Computed values

hexacelsian (Al2BaSi2O8) [P-3] by r²SCAN → Ba 5p orbital occupancy per atom 5.9, barium 5p band centre (filled states only, valence band top at zero) -10.12 eV, Al 3p orbital occupancy per atom 0.7, aluminum 3p band centre (filled states only, valence band top at zero) -3.23 eV, Si 3p orbital occupancy per atom 0.9, silicon 3p band centre (filled states only, valence band top at zero) -3.67 eV
ZnAuRhMg [F-43m] by r²SCAN → L* (CIELAB colour) 76, a* 6, yellowness (b*) 11, C* 13